Mn1 Si1 Th1 [Pnma] by DFT-r2SCAN -> largest local moment 3.54 μ_B, volume magnetization μ0M 0.00 T, abs((N_↑ − N_↓)/(N_↑ + N_↓)) at EF 0.00 %, energetic preference for ferromagnetism over the lowest-lying alternative ordering -121 meV per magnetic atom
Ag1 Al2 N4 Pb4 Zr8 [Pm] by DFT-r2SCAN -> bulk modulus B 98 GPa
F8 Mn1 Ni1 [Pmmn] by r2SCAN+rVV10 -> net spin moment 0.00 μ_B/atom
O9 Si4 Sr1 [Ima2] by DFT-r2SCAN -> V/N 14.2 Å^3/atom
Mn5 O8 [P6_3mc] by r2SCAN+U -> shear modulus of elasticity 51 GPa, Young modulus 139 GPa
Ba2 O3 Pt1 Sc1 [P4/nmm], (100)-oriented surface by DFT-r2SCAN -> surface formation energy 0.57 J/m^2
F1 La4 N2 [P-3m1] by DFT-PBEsol -> net spin moment 0.00 μ_B/atom
Hf2 O8 Sn1 Ti1 [P2] by r2SCAN+rVV10 -> energy of the next band above the CBM at the same k-point, relative to the CBM 0.45 eV, minimum VB1–VB2 splitting over states near the VBM 0.01 eV, effective hole mass mh* along the direction of smallest mass 3.02 mₑ, maximum eigenvalue of the hole effective-mass tensor 7.51 mₑ, energy separation between the VBM and the opposite-spin valence band edge 0.00 eV, energy separation between the highest and second-highest valence bands at the VBM k-point 0.05 eV
Mg2 Mn1 Ni1 O4 [P4/mmm] by r2SCAN+U -> V/N 9.7 Å^3/atom
W2Se3S [P63/mmc] by the study of doping limits (r2SCAN+rVV10, against HSE06's band edges) -> upper limit of the Fermi level under n-type doping, measured down from the CBM -0.97 eV
MnSb10Te7 [P-3m1] by r2SCAN+rVV10 -> largest local moment 4.45 μ_B, volume magnetization μ0M 0.00 T, abs((N_↑ − N_↓)/(N_↑ + N_↓)) at EF 0.00 %, energetic preference for ferromagnetism over the lowest-lying alternative ordering -24 meV per magnetic atom
nickel monophosphide (NiP) [Pbca] by DFT-r2SCAN -> E_f -0.47 eV atom⁻¹
Cu1 Ga1 Mg30 O72 V16 [P3] by DFT-r2SCAN -> net spin moment 0.00 μ_B/atom
Ag1 As1 Ba4 Se2 [P4/mmm], (100)-oriented surface by r2SCAN+rVV10 -> surface formation energy 0.43 J/m^2
Ba4 Co1 Nb1 O12 Ta2 [R-3m] by DFT-r2SCAN -> E_f -3.06 eV atom⁻¹
Al2 Ni1 [Fm-3m] by DFT-r2SCAN -> V/N 14.9 Å^3/atom
Cs1 Mo3 Te3 [P6_3/m] by r2SCAN+rVV10 -> mean specific surface energy of the Wulff polyhedron 0.36 J/m^2, particle flatness (Wulff model) 1, elongation of the equilibrium crystal shape 3.24, Wulff crystal sphericity 0.79, ΔEf (5 nm particle) -0.509 eV atom⁻¹
Ni1 Pt2 Sn6 [P-3m1] by DFT-r2SCAN -> V/N 21.8 Å^3/atom
Al1 Cu2 Mg3 [Fd-3m], (111)-oriented surface, slab: large by DFT-r2SCAN -> r²SCAN ΔE_ads(Cl) -2.06 eV, ΔE_OH* (r2SCAN) -1.90 eV, E_ads(Cl) − E_ads(OH) (r²SCAN) -0.17 eV
half-Heusler ZrRuTe by an optimally tuned hybrid with spin-orbit coupling -> calculated band gap 1.29 eV
Ba2HfTiO6 [Fm-3m] by r2SCANh -> calculated band gap 3.77 eV; vs measured: BaHf0.5Ti0.5O3 (alloy, amorphous): optical gap 4.6 eV (film, direct allowed transition fit, spectroscopic ellipsometry)
Ge2 O6 Sn1 [C2/c] by DFT-r2SCAN -> calculated direct gap Eg^dir 3.16 eV
Cd5 Cs4 Mg1 Te8 [I222], (130)-oriented surface by r2SCAN+rVV10 -> surface formation energy 0.39 J/m^2
Pd1 Pt1 Ru8 [R3m], (0001)-oriented surface by RPBE -> RPBE ΔE_ads(*H) -0.17 eV
LiGdSn [P63mc] by DFT-r2SCAN (remark: the magnetic order is undecided) -> largest local moment 7.19 μ_B, volume magnetization μ0M 0.00 T, abs((N_↑ − N_↓)/(N_↑ + N_↓)) at EF 2 %, energetic preference for ferromagnetism over the lowest-lying alternative ordering -9 meV per magnetic atom
TCP (Ca3(PO4)2) [P2_1/c] by DFT-HSE06 -> calculated band gap 6.55 eV
Li4 O5 Te1 [P-1], (010)-oriented surface by DFT-r2SCAN -> ionization potential (IP) 6.11 eV
BaMn4FeGe2Sb [P4mm] by DFT-r2SCAN -> bulk modulus B 60 GPa
Ga4As2O9 [Pbam], (010) surface by DFT-r2SCAN -> surface formation energy 0.55 J/m^2
Al2 Be1 O6 Si1 [C2] by r2SCAN+rVV10 -> shear modulus of elasticity 143 GPa, Young modulus 351 GPa
Ti2AuC MAX phase by DFT-PBEsol -> bulk modulus B 177 GPa
α-NaVO3 [C2/c] by r2SCAN+U -> shear modulus of elasticity 21 GPa, Young modulus 52 GPa